Compound, Case, Theory, Remark, "Log10 of the net rate per site in s⁻¹, ignoring competing reactions (150 °C)", "Log10 of the net rate per site in s⁻¹, ignoring competing reactions (250 °C)", "Log10 of the net rate per site in s⁻¹, ignoring competing reactions (350 °C)"
"dried non-crystalline SiO2 featuring exposed, strained Si sites and free OH groups at an areal density of 1.4 nm⁻²", "reaction [C6H5N]H* + Ru(EtCp)2 → [C6H5N]Ru(EtCp)* + EtCpH (Ru(EtCp)2 = bis(ethylcyclopentadienyl)ruthenium) at a full inhibitor layer of aniline (bound by aniline → C6H6N* + H*; 1.4 per nm²), less one molecule per cell,, 1.45 nm² cell, gas at 10 Pa", transition-state theory on optB88-vdW//r2SCAN+rVV10, not checked against measurements; crowded by its periodic images; one patch of a glass that a learned potential made; the slab has a lower form; with estimated vibrations, -23.7, -18.8, -16.3